PBEsol run on L10 NiCu (remark: doubtful) finished: density of electronic states g(E) within roughly 0.2 eV on either side of the Fermi level = 1.141 states/eV per atom
PBEsol run on MnP-type PtGe [Pnma], (010) surface, 5.5 Å film finished: density of electronic states g(E) within roughly 0.2 eV on either side of the Fermi level = 0.455 states/eV per atom
PBE+D3 run on InSbTe3 [R3m] (remark: doubtful) finished: density of electronic states g(E) within roughly 0.2 eV on either side of the Fermi level = 0.183 states/eV per atom
LDA run on (001) rock-salt ZrN surface [Fm-3m], 6.8 Å film finished: density of electronic states g(E) within roughly 0.2 eV on either side of the Fermi level = 0.317 states/eV per atom
PBEsol run on (110) Heusler LiAg2Sn surface [Fm-3m], 4.6 Å film finished: density of electronic states g(E) within roughly 0.2 eV on either side of the Fermi level = 0.340 states/eV per atom
PBE run on (101) ThCr2Si2-type BaRu2As2 surface, 11.9 Å film finished: density of electronic states g(E) within roughly 0.2 eV on either side of the Fermi level = 0.679 states/eV per atom
r2SCAN run on (100) Zr5C2N3 surface [C2/m], 10.9 Å film finished: density of electronic states g(E) within roughly 0.2 eV on either side of the Fermi level = 0.282 states/eV per atom
vdW-DF-cx run on TiSnS4 [P2/m] finished: density of electronic states g(E) within roughly 0.2 eV on either side of the Fermi level = 0.189 states/eV per atom
PW91 run on (111) Cu surface [Fm-3m], 10.3 Å film finished: density of electronic states g(E) within roughly 0.2 eV on either side of the Fermi level = 0.314 states/eV per atom
LDA (VWN) run on (111) Cu3Au-type AuAg3 surface, 7.0 Å film (remark: doubtful) finished: density of electronic states g(E) within roughly 0.2 eV on either side of the Fermi level = 0.491 states/eV per atom
PBEsol run on Ti2NCl [P-3m1], (10-10) surface, 10.5 Å film finished: density of electronic states g(E) within roughly 0.2 eV on either side of the Fermi level = 0.544 states/eV per atom
PBEsol run on (110) AlCu surface [P4/mmm], 6.0 Å film finished: density of electronic states g(E) within roughly 0.2 eV on either side of the Fermi level = 0.364 states/eV per atom
WC run on TiVGeSi3 [C2] finished: density of electronic states g(E) within roughly 0.2 eV on either side of the Fermi level = 0.345 states/eV per atom
PBEsol run on NiAl [R-3m] finished: density of electronic states g(E) within roughly 0.2 eV on either side of the Fermi level = 0.392 states/eV per atom, average electron speed at the Fermi level = 6.422 10⁵ m/s
rev-vdW-DF2 run on (001) rock-salt TiN surface [Fm-3m], 19.1 Å film finished: density of electronic states g(E) within roughly 0.2 eV on either side of the Fermi level = 0.417 states/eV per atom
rev-vdW-DF2 run on (11-20) Re3N surface [P-6m2], 7.0 Å film finished: density of electronic states g(E) within roughly 0.2 eV on either side of the Fermi level = 0.773 states/eV per atom
PBE run on (100) WPt3 surface [I4/mmm], 3.9 Å film finished: density of electronic states g(E) within roughly 0.2 eV on either side of the Fermi level = 0.900 states/eV per atom
PBE run on (10-10) NiMn surface [R-3m], 7.7 Å film (remark: doubtful) finished: density of electronic states g(E) within roughly 0.2 eV on either side of the Fermi level = 1.860 states/eV per atom
PBE run on (001) NiSi surface [Pmmn], 14.0 Å film finished: density of electronic states g(E) within roughly 0.2 eV on either side of the Fermi level = 0.403 states/eV per atom
PBE run on (11-20) HfMoN2 surface [P-6m2], 9.0 Å film finished: density of electronic states g(E) within roughly 0.2 eV on either side of the Fermi level = 0.545 states/eV per atom
PBE run on ZrTi3N4 [C2/m], (010) surface, 4.6 Å film finished: density of electronic states g(E) within roughly 0.2 eV on either side of the Fermi level = 0.516 states/eV per atom
PBE run on monoclinic CuF2 [P21/c], (010) surface, 7.0 Å film (remark: doubtful) finished: density of electronic states g(E) within roughly 0.2 eV on either side of the Fermi level = 1.271 states/eV per atom
PBEsol run on WGeSi [I4mm] finished: density of electronic states g(E) within roughly 0.2 eV on either side of the Fermi level = 0.161 states/eV per atom, average electron speed at the Fermi level = 4.936 10⁵ m/s, isotropic shear modulus μ (Hill approximation) = 166.8 GPa, Hill Young's modulus E_H = 396.0 GPa, elastic stiffness c11 = 384.8 GPa, elastic stiffness c12 = 135.1 GPa
PBE run on ScGe [Cmcm], (001) surface, 5.6 Å film finished: density of electronic states g(E) within roughly 0.2 eV on either side of the Fermi level = 1.050 states/eV per atom